DFT results

Formula & Space group & Case & Functional & Remark & Result \\
\hline
MgZnSn2O6 & R3 & - & revTPSS & - & hole mass (harmonic mean over directions) 1.808 m_e \\
InGaAlN3 & I4mm & - & r2SCAN meta-GGA & - & hole mass (harmonic mean over directions) 0.703 m_e \\
WO3 & P4/nmm & +4.5% shear strain between [100] and [001] & HSE06 hybrid DFT & doubtful & hole mass (harmonic mean over directions) 1.532 m_e \\
Cu$_{2}$HgSiS$_{2}$TeSe & P1 & ε$_{biax}$ = -4.5% in the (001) plane, all other strains zero & GGA-PBEsol & doubtful & hole mass (harmonic mean over directions) 0.259 m_e \\
LaTlS$_{2}$ & R$\bar{3}$m & - & DFT-LDA & - & hole mass (harmonic mean over directions) 0.367 m_e \\
GeSn$_{2}$Zn$_{3}$O$_{6}$ & P4mm & at 3 gigapascals & DFT-LDA & - & hole mass (harmonic mean over directions) 0.905 m_e \\
ordered Ge$_{1.5}$Si$_{1.5}$N$_{4}$ & R3 & - & SCAN+rVV10 & doubtful & hole mass (harmonic mean over directions) 1.458 m_e \\
Ba2TlNbO6 & R-3 & - & mBJ & doubtful & hole mass (harmonic mean over directions) 0.762 m_e \\
C9H7As3 & P-1 & - & DFT-LDA & - & hole mass (harmonic mean over directions) 1.672 m_e \\
K$_{2}$LiAg$_{3}$V$_{2}$O$_{8}$ & P$\bar{4}$ & -2% equibiaxial strain in (001) & GGA-PBEsol & doubtful & hole mass (harmonic mean over directions) 1.585 m_e \\
NaTlZn$_{2}$P$_{2}$ & P$\bar{3}$m1 & - & r2SCAN meta-GGA & - & hole mass (harmonic mean over directions) 0.229 m_e; shear modulus (Hill average) 29.66 GPa; Young's modulus (Hill average) 73.62 GPa; elastic constant C11 141.3 GPa; elastic constant C12 45.85 GPa \\
Be$_{2}$BO$_{3}$H & R$\bar{3}$c & -1.5% equibiaxial strain in (0001) & r2SCAN+rVV10 & - & hole mass (harmonic mean over directions) 1.447 m_e; energy relative to the unstrained cell 6.114 meV/atom; mean in-plane stress, positive in tension -6.660 GPa \\
C2H2N6O4 & P21/c & at 4 GPa & r2SCAN+rVV10 & doubtful & hole mass (harmonic mean over directions) 4.915 m_e \\
Zn$_{3}$InAlS$_{6}$ & R3 & - & r2SCAN meta-GGA & - & hole mass (harmonic mean over directions) 0.725 m_e \\
C$_{6}$H$_{6}$N$_{2}$O$_{2}$Te & P$\bar{1}$ & +1% equibiaxial strain in (001) & r2SCAN+D3(BJ) & - & hole mass (harmonic mean over directions) 2.234 m_e \\
C4H8N3O4As & P1 & at 1 GPa & DFT-LDA & doubtful & hole mass (harmonic mean over directions) 4.004 m_e \\